Computed values

Q: What does HSE06 give for a fluorine dopant on an oxygen site (F(O)) in m-O2Zr (charge 0, spin 1/2, on the O site with 3 Zr at a mean 2.09 Å, about C1 symmetry, nucleus: Zr with 7 O at 2.07 to 2.29 Å, 3.32 Å from the atom with the most spin) (remark: hardly checked against measurements for such a metal; much of the isotropic part may be the PAW potential's error; the isotropic part is numerically unsure by about 3 MHz; the orbital term is left out, and may be large; the isotropic part lacks core polarization)?
A: The ⁹¹Zr isotropic hyperfine coupling constant is 12.9 MHz.